Simulation summary

Calculations on monoclinic InGa$_3$N$_4$(010) [wurtzite (11-20)] on top of tetragonal Cu$_2$CdSnS$_4$(001) with r2SCAN+rVV10 with HSE06 band edges yield a hole barrier from InGa$_3$N$_4$ into Cu$_2$CdSnS$_4$ of -0.26 eV and an electron barrier from Cu$_2$CdSnS$_4$ into InGa$_3$N$_4$ of 0.86 eV. Calculations on cubic ZrCoBi(110) on top of cubic ZrO$_2$(110) with r2SCAN+rVV10 with HSE06 band edges yield a hole barrier from ZrCoBi into ZrO$_2$ of 3.52 eV and an electron barrier from ZrO$_2$ into ZrCoBi of -0.18 eV. Calculations on cubic YPtSb(110) on top of monoclinic LuNbO$_4$(110) with r2SCAN+rVV10 with HSE06 band edges yield a hole barrier from YPtSb into LuNbO$_4$ of 4.32 eV and an electron barrier from LuNbO$_4$ into YPtSb of -0.25 eV. Calculations on cubic InSb(110) on top of cubic TiCoSb(110) with r2SCAN+rVV10 with HSE06 band edges yield a hole barrier from InSb into TiCoSb of 0.18 eV and an electron barrier from TiCoSb into InSb of -1.13 eV. With r2SCAN+rVV10 with HSE06 band edges, we obtain for tetragonal CdZnTe$_2$(100) [zincblende (110)] on top of monoclinic SrBiO$_3$(10$\bar{1}$) a hole barrier from CdZnTe$_2$ into SrBiO$_3$ of 0.24 eV and an electron barrier from SrBiO$_3$ into CdZnTe$_2$ of 0.68 eV. With r2SCAN+rVV10 with HSE06 band edges, we obtain for tetragonal HfO$_2$(001) on top of tetragonal BiOI(001) a hole barrier from HfO$_2$ into BiOI of -2.03 eV. With r2SCAN+rVV10 with HSE06 band edges, we obtain for cubic PbTe(100) on top of cubic Ge(100) (remark: this method missed its lab check) a hole barrier from PbTe into Ge of -0.89 eV and an electron barrier from Ge into PbTe of -1.17 eV. When the interface of Ge with PbTe is measured, the valence band offset is 0.35 eV (Ge's edge is the higher, (100) face, amorphous Ge on PbTe(100), photoemission). With r2SCAN+rVV10 with HSE06 band edges, we obtain for I-42m Cu2ZnGeSe4(001) on F-43m VFeSb(100) a hole barrier from Cu$_2$ZnGeSe$_4$ into VFeSb of 0.27 eV and an electron barrier from VFeSb into Cu$_2$ZnGeSe$_4$ of -0.37 eV.